Rh2Au3Zn4 (P-3m1, No. 164), neutral missing Au atom (v_Au) (next to 3 Au, 4 Rh and 7 Zn), 36-atom cell, μ_i = μ_i(pure element) by MS-PBEl (remark: doubtful: it includes the strain energy of another functional's geometry) → ΔE_f 0.9 eV
Fr2AgF6 (Fm-3m), neutral Ag vacancy, 36-atom cell, from the pure elements by AM05 (remark: doubtful: it includes the strain energy of another functional's geometry) → ΔE_f 6.7 eV
Hf3NbV8 (Cm, No. 8), neutral missing Hf atom (Va_Hf) (next to 3 Hf, 1 Nb and 12 V), 36-atom cell, μ_i = μ_i(pure element) by DFT (PBEsol) (remark: doubtful: it relaxed to a cell whose proportions differ from the given one's by over 8%) → ΔE_f 4.1 eV
Ti6CoSe2 (P31m, No. 157), neutral Co-on-Se antisite defect (Co_Se), 27-atom cell, μ_i = μ_i(pure element) by r²SCAN+rVV10 (remark: doubtful: it includes the strain energy of another functional's geometry) → ΔE_f 3.2 eV
Ag5Hg4P8Cl5 (C2/m, No. 12), neutral missing Ag atom (v_Ag) (3-fold site), 44-atom cell, μ_i = μ_i(pure element) by r²SCAN+D3(BJ) (remark: doubtful: it includes the strain energy of another functional's geometry) → ΔE_f 1.4 eV
TiSn3S4Te4 (Cm, No. 8), neutral S-on-Sn antisite defect (S_Sn) (next to 3 S and 3 Te), 24-atom cell, μ_i = μ_i(pure element) by PET-OMat-S (machine-learned potential) (remark: doubtful: the cell, or its vacuum, may be too small for this result) → ΔE_f 1.3 eV
Hf2ZrPd9 (P4/mmm, No. 123), neutral Zr-on-Hf antisite defect (Zr_Hf), 24-atom cell, μ_i = μ_i(pure element) by hybrid DFT (HSE06) (remark: doubtful: it includes the strain energy of another functional's geometry) → ΔE_f 0.2 eV
Ga3AlP3Sb (R3m, No. 160), neutral missing P atom (v_P) (next to 4 Ga), 32-atom cell, μ_i = μ_i(pure element) by DFT (r2SCAN) (remark: doubtful) → ΔE_f 2.4 eV
HfTiAsP (P63mc, No. 186), neutral missing As atom (v_As), 32-atom cell, μ_i = μ_i(pure element) by MACE-MPA-0 (machine-learned potential) → ΔE_f 3.2 eV
Cd3HgZnS5 (P1), neutral Cd vacancy (site 3 of 3), 30-atom cell, from the pure elements by DFT (r2SCAN) → ΔE_f 4.4 eV
PdSn6Bi2 (P31m, No. 157), neutral missing Sn atom (v_Sn) (2-fold site), 27-atom cell, μ_i = μ_i(pure element) by SevenNet-l3i5 (machine-learned potential) → ΔE_f 0.4 eV
Ta3S2 (I4/mmm, No. 139), neutral interstitial C atom (C_i), 25-atom cell, μ_i = μ_i(pure element) by rVV10 → ΔE_f 1.5 eV